amorphous InGaZnO4, In atom (with a share of the trapped electrons; neighbours O at 2.10, 2.18 and 2.20 Å; nearest metal Zn at 2.66 Å; 2.08 Å from the defect) at an O vacancy (charge 0; the missing O was bonded to 2 Ga and 1 Zn; nearest metals In at 2.1 Å, Zn at 2.1 Å, Ga at 2.2 Å, Ga at 2.9 Å and In at 3.2 Å); r2SCAN (remark: such values missed their lab check, which had only other elements; a learned potential made the glass); ¹¹⁵In C_Q -277 MHz; quadrupolar asymmetry 0.54